First-principles data

According to transition-state theory on r2SCAN+rVV10, the reaction HfCp2Me2 → C12H15Hf* + H* (by C-H scission; HfCp2Me2 = bis(cyclopentadienyl)dimethylhafnium) at a full inhibitor layer of butanal (bound by butanal → C4H7O* + ½ H2; 3.8 per nm²), less one molecule per cell, on clean (0001) surface of ruthenium (1.57 nm² periodic slab, gas held at 10 Pa) (remark: not checked against measurements; an unconfirmed saddle; with estimated vibrations) has a log10 of the pre-exponential factor for the reaction from the adsorbed state in s⁻¹ at 250 °C of 10.6, a log10 of the rate constant from the adsorbed state in s⁻¹ at 250 °C of 10.6, a log10 of the reverse rate constant in s⁻¹ at 250 °C of 7.1 and a decadic logarithm of the reaction probability per incident molecule at 250 °C of 0.0.

At the transition-state theory on r2SCAN+rVV10 level, MoCl5 adsorbed on a full inhibitor layer of butylphosphonic acid (bound by BuPO3H2 + OH* → PC4H10O3* + H2O; 3.4 per nm²) on amorphous MoO3 with 4.1 × 10¹⁴ OH/cm² (model of Mo native oxide) (A = 1.46 nm² per cell) (remark: not checked against measurements; one patch of a glass that a learned potential made; with estimated vibrations) shows an Arrhenius activation energy for molecular desorption (400 °C) of 1.03 eV, a log10 of the pre-exponential for desorption of the adsorbed molecule without reaction, in s⁻¹, at 400 °C of 17.4, a log10(k_des/s⁻¹) for molecular desorption at 250 °C of 7.4, a log10(k_des/s⁻¹) for molecular desorption at 400 °C of 9.6 and a log10(k_des/s⁻¹) for molecular desorption at 550 °C of 11.0.

At the transition-state theory on ωB97M-V//r2SCAN+rVV10 level, the reaction O-H* + SiH2Cl2 → O-SiH2Cl* + HCl on amorphous Al2O3 surface bearing 7.2 OH groups per nm² (1.11 nm² periodic slab, gas held at 10 Pa) (remark: r2SCAN+rVV10 missed its lab check on sticking probabilities; a lower path may exist; an adduct forms first, over the path's highest saddle; includes a surface proton's move; one patch of a glass that a learned potential made; other bonds change too; the saddle covers only part of the step; the slab has a lower form) shows a log10(net TOF / s⁻¹) at 150 °C, without competing reactions of 3.9, a log10(net TOF / s⁻¹) at 250 °C, without competing reactions of 3.2, a log10(net TOF / s⁻¹) at 350 °C, without competing reactions of 2.6 and a log10(net TOF / s⁻¹) at 450 °C, without competing reactions of 2.2.

At the transition-state theory on r2SCAN+rVV10 level, the reaction [C5H14NSi]* + Si(OH)(OtBu)3 → OH* + [C5H14NSi]Si(OtBu)3* (Si(OH)(OtBu)3 = tris(tert-butoxy)(hydroxy)silane) at a full inhibitor layer of (dimethylamino)trimethylsilane (bound by SiMe3(NMe2) → SiC5H14N* + ½ H2; 2.0 per nm²) on clean (110) surface of molybdenum (1.54 nm² periodic slab, gas held at 10 Pa) (remark: not checked against measurements; from a constrained structure, not a true saddle; the final products' energy is unknown; with estimated vibrations) shows a log10(net TOF / s⁻¹) at 150 °C, without competing reactions of -39.3, a log10(net TOF / s⁻¹) at 250 °C, without competing reactions of -32.5 and a log10(net TOF / s⁻¹) at 350 °C, without competing reactions of -27.8.